First-principles data

[r2SCAN meta-GGA] amorphous In-Ga-Zn oxide (In:Ga:Zn = 4:2:3), O atom (bonded to 1 In, 1 Ga and 1 Zn; 3.55 Å from the defect) at an O vacancy holding two H (charge +2; as one H on metal and a hydroxyl; the missing O was bonded to 1 In, 1 Ga and 2 Zn; nearest metals Ga at 1.8 Å, Zn at 2.1 Å, In at 2.5 Å, Zn at 2.9 Å and Zn at 3.5 Å) (remark: not checked against measurements; a learned potential made the glass; without the cell's charged background, about 0.2 eV higher per unit of positive charge; with the core hole its sign may differ): initial-state O 1s core-level binding energy shift relative to the O average in the defect-free film = 0.57 eV, O 1s binding energy shift without final-state effects, relative to the same atom in the absence of the defect = 0.28 eV
[r2SCAN meta-GGA] a-InGaZnO4, O atom (of a hydroxyl; neighbours Zn at 1.96 Å (which has 4 O), Zn at 2.14 Å (5 O), Ga at 2.30 Å (6 O); H at 0.983 Å; 0.98 Å from the defect) at interstitial H (charge +1; as a hydroxyl; nearest metals Ga at 2.5 Å, Zn at 2.5 Å, Zn at 2.7 Å, Ga at 2.8 Å and Ga at 3.0 Å) (remark: not checked against measurements; a learned potential made the glass; includes a lasting rearrangement of the glass; without the cell's charged background, about 0.2 eV higher per unit of positive charge; with the core hole its sign may differ): initial-state O 1s core-level binding energy shift relative to the O average in the defect-free film = 0.17 eV, O 1s binding energy shift without final-state effects, relative to the same atom in the absence of the defect = 0.91 eV
[r2SCAN meta-GGA] a-InGaZnO (In:Ga:Zn = 3:1:2), O atom (bonded to 2 In and 2 Zn; 3.54 Å from the defect) at an O vacancy holding one H (charge +1; as H on metal; the missing O was bonded to 3 In; nearest metals In at 2.0 Å, In at 2.3 Å, In at 2.5 Å, Zn at 3.6 Å and In at 3.7 Å) (remark: not checked against measurements; a learned potential made the glass; without the cell's charged background, about 0.2 eV higher per unit of positive charge; with the core hole its sign may differ): initial-state O 1s core-level binding energy shift relative to the O average in the defect-free film = 0.06 eV, O 1s binding energy shift without final-state effects, relative to the same atom in the absence of the defect = 0.20 eV
[r2SCAN meta-GGA] amorphous In-Zn mixed oxide with a molar In-to-Zn ratio of 1:3, O atom (bonded to 4 Zn; 3.55 Å from the defect) at interstitial H (charge +1; as a hydroxyl; nearest metals Zn at 2.3 Å, Zn at 2.4 Å, Zn at 2.5 Å, Zn at 2.6 Å and Zn at 2.7 Å) (remark: not checked against measurements; a learned potential made the glass; without the cell's charged background, about 0.2 eV higher per unit of positive charge; with the core hole its sign may differ): initial-state O 1s core-level binding energy shift relative to the O average in the defect-free film = 0.04 eV, O 1s binding energy shift without final-state effects, relative to the same atom in the absence of the defect = 0.11 eV